Calculated properties

With LAK on r²SCAN geometries, we obtain for an O atom (bonded to 2 In, 1 Ga and 1 Zn; 2.27 Å from the defect) at interstitial H (charge +1; as a hydroxyl; nearest metals In at 2.3 Å, In at 2.5 Å, In at 2.6 Å, Ga at 2.6 Å and In at 3.2 Å) in amorphous mixed oxide of indium, gallium and zinc in the atomic proportions 5:1:3 (remark: such values missed their lab check; a learned potential made the glass) a quadrupole coupling C_Q of ¹⁷O of -3.55 MHz.
With rev-vdW-DF2 with HSE06 band edges, we obtain for Ge on Si's site in α-Si3N4 [P31c] (on the 6c site with 4 N neighbours at a mean 1.74 Å, with the pure elements as reservoirs) (remark: not checked against measurements) a formation energy with Fermi level in mid gap of 2.72 eV and a most stable charge with Fermi level in mid gap of 0.00 e.
With ωB97X-D3(BJ), we obtain for the gas-phase silylation Cu(acac)2 + SiH4 → Cu(SiH3)(acac) + Hacac (Hacac: acetylacetone (enol), acac: acetylacetonate) a Cu-O distance (reacting bond in the first reactant) of 1.92 Å, a Cu-O Mayer bond order (reacting bond in the first reactant) of 1.16, a Hirshfeld charge on the Cu in the first reactant of 0.65 e, a H-Si distance (reacting bond in the second reactant) of 1.48 Å and a H-Si Mayer bond order (reacting bond in the second reactant) of 0.96.
Calculations on the ligand transfer F* + SiCl2(CH3)2 → Cl* + SiFCl(CH3)2, which hands Cl to a top Hf atom (originally bonded to 6 F) on amorphous HfF4 (1.39 nm² supercell) with r²SCAN+rVV10 (remark: one site of one small amorphous model) yield a length of the new Cl-Hf bond in the product of 2.32 Å.
With HISS, we obtain for Mn on Si's site in 4H-SiC [P63mc] (on the hexagonal site of Si, net spin 2 μB at charge +1 and 3 μB at charge 0) a mass-weighted displacement ΔQ between the charge states (+1/0) of 0.77 amu^½ Å and a largest displacement of an atom between the charge states (+1/0) of 0.09 Å.
With PBE0-D3(BJ) on r²SCAN+rVV10 geometries, we obtain for the reaction Si-O + HF → Si-F + H-O of one molecule with one Si-O bond in a-Al2SiO5 (single site picked for low TS energy, d(Si–O) = 1.57 Å, attacked Si coordination 4 O, leaving O coordination 1 Si + 1 Al, ∠Si–O–Al = 121°) (remark: a learned potential made the glass; the attacked bond doesn't fully break) a calculated gap of the cell at Γ (at the transition state) of 6.62 eV and a calculated gap of the cell at Γ (in the product) of 6.61 eV.
With DFT (PBEsol), we obtain for cluster of 6 W atoms on Rh(111) (lowest-energy structure found, unreacted with the surface) (remark: the same calculation in r2SCAN+rVV10 missed its lab check; a larger cell may hold a lower, longer shape; rests on an intact structure that is metastable against reacting with the surface) an energy to detach one atom as an isolated adatom of 0.76 eV.
Calculations on the reaction [C2H5S]* + Hf(NMe2)4 → NMe2* + [C2H5S]Hf(NMe2)3 (Hf(NMe2)4 = tetrakis(dimethylamido)hafnium) at a full inhibitor layer of ethanethiol (bound by EtSH + OH* → C2H5S* + H2O; 3.3 per nm²), less one molecule per cell, on a-HfO2 with a surface OH coverage of 6.7 per nm² (surface cell area 1.19 nm²) with HSE06-D3(BJ)//r²SCAN+rVV10 (remark: not checked against measurements; an unconfirmed saddle; one patch of a glass that a learned potential made) yield a transition-state energy (relative to the separated reactants) of -0.71 eV and an activation barrier (from the adsorbed state) of 0.75 eV.
Calculations on Ir 2-mer on clean Ge(100) reconstructed p(2×2) with buckled dimers (lowest-energy configuration found, surface reaction allowed) with DFT (PBEsol) (remark: the same calculation in r2SCAN+rVV10 missed its lab check; may include a change of the surface itself; an atom lies within the surface; it reacts with the surface, and a lower structure may well be missing) yield a binding energy per atom against isolated adatoms (positive if bound) of 1.31 eV, an energy per atom relative to the bulk metal of 0.52 eV and a binding energy per atom against free atoms (positive if bound) of 7.85 eV.
Calculations on the initial uptake of bis(ethylcyclopentadienyl)ruthenium after the inhibitor butylphosphonic acid (100 Pa; a full layer wherever it stays) on TiN(111), with a full layer of O in the places of the next N, and H on one O in three versus methylated amorphous SiO2 (a model of SiOCH), with 2.8 Si-CH3 and 1.4 OH per nm² (at 10 Pa precursor) with transition-state theory on optB88-vdW//r²SCAN+rVV10 (no better than guessing on published processes) (remark: r2SCAN+rVV10 missed its lab check on sticking probabilities; first steps on ideal surfaces, not a film's selectivity; one patch of a glass that a learned potential made; the limits are for a further step that takes 1 s or no time; the slab may have a lower form; this approach missed its lab check on selectivity; uptake on oxidised TiN is rough) yield a lower limit of log10 of the uptake rate on oxidised TiN over that on SiOCH (150 °C) of 2.0 and a upper limit of log10 of the uptake rate on oxidised TiN over that on SiOCH (150 °C) of 14.3.
Calculations on a substitutional Bi impurity at the Hf site in HfZrO4 [No. 65] with r2SCAN meta-GGA yield a distance from the Bi atom to its nearest neighbour, O (charge +1) of 2.10 Å and a displacement of the Bi atom from the lattice site (charge +1) of 0.00 Å.
With HSE06 on r²SCAN geometries, we obtain for a Zn atom (neighbours O at 1.91, 1.92 and 2.08 Å; nearest metal Ga at 2.82 Å; 1.88 Å from the defect) at an O vacancy (charge +1; the missing O was bonded to 1 In, 1 Ga and 1 Zn; nearest metals In at 1.7 Å, Zn at 1.9 Å, Ga at 2.7 Å, Zn at 2.9 Å and Zn at 3.6 Å) in underdense amorphous InGaZnO4 of density 4.75 g/cm³ (remark: a learned potential made the glass; this form is never the stable one in HSE06) a net s spin on the atom (in its PAW sphere) of 0.051 electrons, a net p spin on the atom (in its PAW sphere) of 0.049 electrons and a net d spin on the atom (in its PAW sphere) of 0.007 electrons.
With rev-vdW-DF2//r²SCAN+rVV10, we obtain for the etch step F2(g) → F (on a further Si) + F (on its neighbour Si and a further Si), with the surface's Si-Si parted (the first reaction of F2 near the Ge-Si back bond of (*Si)2GeF2; once the site has reacted with 1 F2; Ge in place of the reacting Si atom) on F-terminated Si(100)-(2×1), one F per dimer atom (1.18 nm² supercell) (remark: r2SCAN+rVV10 missed its lab check on barriers; another bond may react more easily; the saddle may be that of another motion) an activation barrier (from the adsorbed state) of 0.04 eV, a transition-state energy (relative to the separated reactants) of -0.06 eV, a reverse barrier of 5.32 eV and an overall barrier (largest rise from any state to a later one) of 0.04 eV.
Calculations on dissociation of cyclic CH(SiH3)CHCHCHCH* into (Cp)* + SiH3* on Si-terminated CoSi2(111) with r²SCAN+rVV10//rev-vdW-DF2 (remark: not checked against measurements) yield a reaction energy (each species adsorbed separately) of -0.93 eV.
Calculations on the reaction CH2CHC* → CH2CC* + H* on Al-terminated Al3Ti(110) with harmonic transition-state theory on optB88-vdW//rev-vdW-DF2 (remark: the same calculation in rev-vdW-DF2 missed its lab check on barriers) yield a log10 of the forward rate constant in s⁻¹ (200 °C) of 2.3, a log10 of the forward rate constant in s⁻¹ (300 °C) of 4.3, a log10 of the forward rate constant in s⁻¹ (400 °C) of 5.7 and a log10 of the backward rate constant in s⁻¹ (300 °C, per site at unit coverages) of 7.4.
With r2SCAN meta-GGA, we obtain for polar orthorhombic (Pca21) ZrO2 with Al on 3.12% of the cation sites, Gd on 3.12% of the cation sites and compensating vacancies on 1.56% of the O sites (stress-free, one quasi-random Zr30AlGdO63 cell) (remark: not checked against measurements) a Hill bulk modulus of 192 GPa and a Hill shear modulus of 93 GPa.